1. rutile tin dioxide, N–N defect pair (N_O–N_O), charge +1, spin 1/2, about C1 symmetry, nucleus: Sn with 5 O at 2.05 to 2.07 Å and 1 N at 2.23 Å, 3.24 Å from the atom with the most spin: PBEsol on HSE06 geometries (remark: this charge is never the stable one; the isotropic part lacks core polarization) ¹¹⁹Sn isotropic hyperfine parameter -888 MHz, ¹¹⁹Sn dipolar hyperfine coupling T (A∥ = a_iso + 2T) -38.0 MHz
2. monoclinic hafnium oxide (No. 14), Sn–S defect pair (Sn_Hf–S_O), charge -1, spin 1/2, on the O site with 3 Hf at a mean 2.08 Å, about C1 symmetry, nucleus: Sn with 4 O at 2.04 to 2.27 Å and 1 S at 2.38 Å, part of the defect and with the most spin: DD-PBE0 on HSE06 geometries (remark: this charge is never the stable one; the isotropic part lacks core polarization) ¹¹⁹Sn isotropic hyperfine parameter -21474 MHz, ¹¹⁹Sn dipolar hyperfine coupling T (A∥ = a_iso + 2T) -68.4 MHz